DFT results

Q: What does r2SCAN on r2SCAN+rVV10 geometries give for a surface Re atom (bonded to 9 Re, and to C and Si of the adsorbate; 0.1 Å above the adsorbate-free surface's top heavy atom) beside the adsorbed product of the step SiMe3(NMe2) → SiMe3* + NMe2* on uncovered (0001) face of rhenium (surface coverage 0.95 nm⁻²) (remark: the product may have lower forms)?
A: The Bader charge on Re in the ground state is -0.01 e and the Re Bader charge (core-hole state, incl. hole charge) is -0.48 e.

Task: estimate the DFT-r2SCAN result for interstitial Re in TiTaN2 (I41/amd) (an ordered alloy).
Answer: partial charge on rhenium from Bader analysis 0.00 e, magnetic moment on the Re atom 0 μ_B, relaxation volume 24.7 Å³, shortest Re-N interatomic distance 2.01 Å, shortest Re-Ti interatomic distance 2.24 Å and shortest Re-Ta interatomic distance 2.54 Å

Task: estimate the DFT-r2SCAN result for vacancy-mediated Re diffusion in AlNTi2 (P63/mmc, No. 194) (occupying the Al lattice site, associated with a missing Al atom).
Answer: Bader charge on Re at the saddle point -2.59 e, magnetic moment of Re at the transition state 0 μ_B, transition-state relaxation volume -2.6 Å³, d_min(Re-Al) at the TS 2.53 Å and d_min(Re-Ti) at the TS 2.54 Å

Q: What does DFT-r2SCAN give for vacancy-mediated Re diffusion in B2Zr (P6/mmm, No. 191) (occupying the Zr lattice site, associated with a missing Zr atom)?
A: The Bader charge on Re at the saddle point is 0.38 e, the magnetic moment of Re at the transition state is 1.62 μ_B, the transition-state relaxation volume is 0.4 Å³, the d_min(Re-B) at the TS is 2.15 Å and the d_min(Re-Zr) at the TS is 2.74 Å.

Q: What does DFT-r2SCAN give for Re_Ta in NTa (P-62m, No. 189) (most favorable crystallographically distinct site)?
A: The partial charge on rhenium from Bader analysis is 0.44 e, the magnetic moment on the Re atom is 0 μ_B, the relaxation volume is -1.3 Å³ and the shortest Re-N interatomic distance is 2.00 Å.

Q: What does DFT-r2SCAN give for an extra Re atom in amorphous Hf41Si11N48 (relaxed from the largest voids, mean over sites) (remark: a learned potential made the glass)?
A: The Bader effective charge of Re at the easiest hop's saddle, positive for electron loss is -0.76 e, the volume enclosed by the zero-flux surfaces around Re at the lowest-barrier hop's saddle point is 23.1 Å³, the local moment on the Re atom at the top of the lowest migration barrier is 0.1 μ_B and the d_min(Re–X), X = any atom, at the lowest-energy-barrier saddle point is 2.17 Å.

Task: estimate the DFT-r2SCAN result for Re on Si's site in Pd2Si (P-62m) (the lowest of the inequivalent sites).
Answer: partial charge on rhenium from Bader analysis 0.15 e, magnetic moment on the Re atom 0.89 μ_B, relaxation volume 8.9 Å³, shortest Re-Si interatomic distance 2.39 Å and shortest Re-Pd interatomic distance 2.55 Å